Task: estimate the r2SCAN meta-GGA result for K2PbO2 (P-1).
Answer: energy of the self-trapped hole level above the valence band maximum 0.70 eV and stabilisation energy of the self-trapped hole relative to the delocalised hole 0.27 eV

Task: estimate the r²SCAN+rVV10 result for Th(HPO3)2 (P-3m1).
Answer: energy of the self-trapped hole level above the valence band maximum 1.99 eV and stabilisation energy of the self-trapped hole relative to the delocalised hole 0.67 eV